Simulation summary

In2AlAs2Sb (P3m1, #156)
functional: PBE+D3(BJ)
formation energy: -0.14 eV per atom

W4As3Te2Cl3 (Pm, #6)
functional: optB86b-vdW
remark: doubtful: it includes the strain energy of another functional's geometry
formation energy: -0.09 eV per atom

BiSb3Se2Te4 (Imm2, #44)
functional: MACE-MPA-0 (machine-learned potential)
formation energy: -0.04 eV per atom

Ti2Sn2S7Se (P3m1, #156)
functional: r2SCAN+rVV10
remark: doubtful: it includes the strain energy of another functional's geometry
formation energy: -1.02 eV per atom

Tl2InSbS4 (P-42m)
functional: r²SCAN
remark: doubtful: it includes the strain energy of another functional's geometry
formation energy: -0.32 eV per atom

Au3In3N2P2 (P4mm, #99)
functional: PBEsol
formation energy: 0.58 eV per atom

ordered In0.5Ga0.5S (I222, #23)
functional: PBEsol
formation energy: -0.47 eV per atom

Sn2ZnO3 (P4/nmm)
functional: MACE-MPA-0 (machine-learned potential)
remark: doubtful: it includes the strain energy of another functional's geometry
formation energy: -1.34 eV per atom

PbCd5SeTe5 (P3m1, #156)
functional: MACE-MPA-0 (machine-learned potential)
formation energy: -0.46 eV per atom

Ta5B6 (Cmmm, #65)
functional: r2SCAN+rVV10+SOC
remark: doubtful: it includes the strain energy of another functional's geometry
formation energy: -0.86 eV per atom

HfSi3C2Ge2 (P3m1)
functional: PET-MAD-S 1.6 (machine-learned potential)
formation energy: 0.16 eV per atom

Ba2MnMoSe6 (I4/m, #87)
functional: PET-OMat-S (machine-learned potential)
remark: not the ground state
formation energy: -0.95 eV per atom

Sr2ZrRuO6 (P4/mmm, #123)
functional: LDA
remark: doubtful
formation energy: -3.00 eV per atom

TlSbI4 (Cmmm)
functional: PBEsol
formation energy: -0.57 eV per atom

TaMoCN (P3m1)
functional: PBE
remark: doubtful: it includes the strain energy of another functional's geometry
formation energy: -0.44 eV per atom

CaZrIn3Sn3 (P4mm, #99)
functional: PBEsol
remark: doubtful: it includes the strain energy of another functional's geometry
formation energy: -0.30 eV per atom

titanium aluminide (R-3m, #166)
functional: LDA
formation energy: -0.20 eV per atom
experiment: TiAl (L10 (γ), P4/mmm): formation enthalpy -75.3 kJ/mol (298 K)

ordered AlP0.375As0.625 (Amm2, #38)
functional: PET-OMat-S (machine-learned potential)
formation energy: -0.53 eV per atom

TiPd2NiSi4 (Pm)
functional: PBEsol
formation energy: -0.53 eV per atom

Si2GeN4 (P2_1/m, #11)
functional: PBE
formation energy: -0.82 eV per atom

nickel antimonide (Fm-3m, #225)
functional: PW91
formation energy: 0.00 eV per atom
experiment: NiSb (NiAs type, P63/mmc): formation enthalpy -66.2 kJ/mol (298 K)

MgZnO2 (P3m1)
functional: r²SCAN
remark: doubtful: it includes the strain energy of another functional's geometry
formation energy: -2.25 eV per atom

ordered Cd0.8Zn0.2Te (Imm2, #44)
functional: MACE-MPA-0 (machine-learned potential)
formation energy: -0.49 eV per atom

MgAl2HfO6 (I-42m, #121)
functional: WC
remark: doubtful: it includes the strain energy of another functional's geometry
formation energy: -2.99 eV per atom

TaTi3O8 (C222, #21)
functional: PBE
formation energy: -2.98 eV per atom

kalsilite (KAlSiO4) (P6_3, #173)
functional: SevenNet-l3i5 (machine-learned potential)
formation energy: -2.80 eV per atom
experiment: formation enthalpy -2131.4 kJ/mol (kalsilite, 298.15 K)

AuPTe2O8 (P2)
functional: PBEsol
remark: doubtful
formation energy: -1.09 eV per atom

RuRhNiAl3 (P4mm)
functional: SCAN
remark: doubtful: it includes the strain energy of another functional's geometry
formation energy: -0.99 eV per atom

InYAl4N6 (P3m1, #156)
functional: PBE
remark: doubtful: it includes the strain energy of another functional's geometry
formation energy: -0.96 eV per atom

GeIn2Sb2Te7 (P3m1, #156)
functional: r2SCAN+rVV10+SOC
formation energy: -0.21 eV per atom

GaIn2AsSb2 (P3m1)
functional: PBE
formation energy: -0.15 eV per atom

Cu6InSn (Pmm2, #25)
functional: r²SCAN
formation energy: 0.30 eV per atom